First-principles data

Formula & Symmetry & Case & Theory & Remark & Result \\
\hline
cluster of 4 Pd atoms on adsorbate-free Si(100) in the p(2×2) buckled-dimer reconstruction & - & lowest form found, unreacted with the surface & PBEsol & the same calculation in r2SCAN+rVV10 missed its lab check; an atom lies within the surface; may include a change of the surface itself; includes the cost of raising sunken adatoms to the surface; the intact adatom is only metastable; rests on an intact structure that is metastable against reacting with the surface; the flat form isn't level & energy required to detach a single atom from the cluster onto the bare surface as an isolated adatom 0.47 eV \\
Al(CH3)2 adsorbed on Al-terminated Al3Ti(110) precovered with 17.1 Al per nm² & - & 1.4 nm² cell & RPBE//rev-vdW-DF2 & the same calculation in rev-vdW-DF2 missed its lab check on clean surfaces & formation energy relative to Al(s), CH$_4$(g) and H$_2$(g) 1.30 eV \\
oxygen vacancy near the interface of germanium (001) with GeO$_2$ & - & 2.1 Å into the amorphous GeO2 from interface 1, total charge 0, reaction: Ge-Ge + HF → Ge-F + H-Ge & HISS & one path at one site in one model; not checked against measurements & backward barrier 1.77 eV \\
hydroxylated α-Al2O3(0001), with 15.3 bridging OH per nm² & - & band of the Al-O stretch of OH bonded to two Al and Mo (mixed with the Al-O stretch of O bonded to two Al and Mo; one mode per cell) at the reacting site after the step O-H* + O-MoF5* → (O)2MoF4* + HF (earlier: MoF6 binds at O-H and loses F as HF), 1.4 nm² cell & PBEsol & the product may have lower forms & average length of the stretching bonds 1.844 Å \\
amorphous oxide with a metal composition of In:Ga:Zn = 5:1:3 & - & In atom (with a share of the trapped electrons; neighbours O at 2.16, 2.20, 2.28 and 2.30 Å; nearest metal Zn at 2.80 Å; 1.94 Å from the defect) at an O vacancy (charge 0; the missing O was bonded to 2 In and 2 Zn; nearest metals Zn at 1.5 Å, In at 1.9 Å, In at 2.0 Å, Zn at 2.9 Å and Zn at 3.5 Å) & LAK on r2SCAN geometries & such values missed their lab check, which had only other elements; a learned potential made the glass; the structure isn't a minimum in HSE06 & ¹¹⁵In NQCC (C_Q) -217 MHz; η (EFG) 0.58 \\
monoclinic ZrO2 & P21/c & Ca on Zr's site next to Ta on Zr's site, charge -2, spin 1/2, about C1 symmetry & DD-PBE0 on HSE06 geometries & - & sum of Ca atomic spin populations 0.00 electrons; sum of O atomic spin populations 0.25 electrons; sum of Ta atomic spin populations 0.62 electrons; sum of Zr atomic spin populations 0.13 electrons \\
β-Si3N4 & P63/m & Tc on Si's site, net spin 2 μB at charge -3 and 3 μB at charge -4, in a metastable form at charge -3 & r²SCAN & one charge is never the lowest (negative U); an unsure charge correction; one vibration describes it poorly; such values missed their lab check & S$_{HR}$ in charge state -3, from the geometry of charge state -4 22; energy of the effective phonon mode at charge -3, 1D configuration coordinate for the -3/-4 transition 50 meV; S$_{HR}$ in charge state -4, from the geometry of charge state -3 17; energy of the effective phonon mode at charge -4, 1D configuration coordinate for the -3/-4 transition 55 meV; spectral width of the emission at T = 0 K (e⁻ capture, initial q = -3) 0.43 eV; emission linewidth at 0 K for hole capture by the -4 charge state 0.43 eV \\
amorphous oxide with a metal composition of In:Ga:Zn = 5:1:6 & - & In atom (bonded to 6 O; 2.65 Å from the defect) at interstitial H (charge +1; as a hydroxyl; nearest metals In at 2.6 Å, Zn at 2.7 Å, In at 2.8 Å, In at 2.8 Å and Ga at 2.9 Å) & HSE06 on r2SCAN geometries & such values missed their lab check, which had only other elements; a learned potential made the glass & ¹¹⁵In NQCC (C_Q) -342 MHz \\
HfSiO4 & I41/amd & La on Hf's site, charge +1, spin 1, about C1 symmetry, nucleus: O with 1 Si at 1.60 Å, 1 Hf at 2.12 Å and 1 La at 2.44 Å, 2.41 Å from the atom with the most spin & DD-PBE0 on HSE06 geometries & the defect's images may have set the spin's place & a$_{iso}$(¹⁷O) -2.81 MHz; ¹⁷O dipolar hyperfine coupling T (A∥ = a$_{iso}$ + 2T) -7.99 MHz; nuclear quadrupole coupling constant of ¹⁷O 3.58 MHz; integrated spin magnetization in the atom's Voronoi volume 0.087 electrons \\
decomposition of chemisorbed or physisorbed CH$_3$CCC(CH$_3$)O to surface-bound CH$_3$CCCCH$_3$ and O on Co/Si-terminated CoSi$_2$(110) & - & - & r2SCAN+rVV10//rev-vdW-DF2 & not checked against measurements & reaction energy with each species adsorbed separately -0.84 eV \\
layer of atomically adsorbed F on the NiSi(010) face terminated by both Ni and Si & - & axes b < a < c, 10.4 F atoms/nm² & BEEF-vdW on rescaled rev-vdW-DF2 geometries & the same calculation in rev-vdW-DF2 missed its lab check on pure metals; metastable, as a structure with a displaced host atom lies lower & average binding energy per F with μ_F = E(HF, g) − ½ E(H$_2$, g), negative if exothermic -1.19 eV \\
hafnium(IV) carbide & No. 225 & vacancy-assisted Co migration, on Hf's site, paired with a vacancy of Hf & r²SCAN & - & Q$_{Bader}$(Co), lowest-energy state 0.75 e; local magnetic moment on Co in the most stable configuration 0 Bohr magnetons; relaxation volume in the lowest-energy state -5.0 Å³; nearest cobalt-carbon separation in the lowest-energy state 2.05 Å \\
a-InZnO (In:Zn = 2:1) & - & Zn atom (neighbours O at 1.94, 1.96, 2.06 and 2.10 Å; nearest metal Zn at 2.93 Å; 3.77 Å from the defect) at interstitial H (charge +1; as a hydroxyl; nearest metals Zn at 2.4 Å, In at 2.5 Å, Zn at 2.5 Å, In at 2.9 Å and Zn at 3.1 Å) & r²SCAN & such values missed their lab check; a learned potential made the glass & QCC C_Q for Zn-67 33.4 MHz; η (EFG) 0.52 \\
gas-phase dissociative electron attachment e⁻ + NbF4(OiPr) → NbF4 + OiPr⁻ & - & - & r2SCAN-D4//ωB97X-D3(BJ) & not checked against measurements & thermodynamic energy threshold E$_{thr}$ at 0 K 2.40 eV \\
bond scission step CF3C(O)CHC(CF3)O* → CF$_3$C(O)CC(CF$_3$)O* + H* on Rh(100) & - & hfac: hexafluoroacetylacetonate & harmonic transition-state theory on r2SCAN+rVV10//rev-vdW-DF2 & the same calculation in rev-vdW-DF2 missed its lab check on barriers & base-10 logarithm of the forward reaction rate constant in s⁻¹ at 200 °C 8.9; base-10 logarithm of the forward reaction rate constant in s⁻¹ at 300 °C 9.6; base-10 logarithm of the forward reaction rate constant in s⁻¹ at 400 °C 10.2; log10(k$_{rev}$/s⁻¹) at 300 °C, per site at unit coverages 4.7 \\
RuCl₂(CO)₃ adsorbed on the CH₃-precovered Al-terminated RuAl(100) surface (5.6 CH₃/nm²) & - & slab cell with a surface area of 1.07 nm² & rev-vdW-DF2 & the layer rearranges into a higher form than its reference, and a lower one may exist & sum of net atomic Bader charges over the adsorbate -1.79 e; ΔWF on adsorption 0.24 eV; top harmonic vibrational frequency of the adsorbed species 2051 1/cm \\